MACE-MPA-0 (machine-learned potential) run on CrNbO4 (Cmmm) (remark: without LO-TO splitting) finished: top optical phonon = 779 cm-1
r2SCAN run on triclinic W₃Nb₂Ta (P1, No. 1) finished: density = 15.09 g/cm³, mean distance to the nearest neighbour = 2.752 Å, lattice constant a = 5.595 Å, lattice constant b = 5.596 Å, lattice constant c = 7.043 Å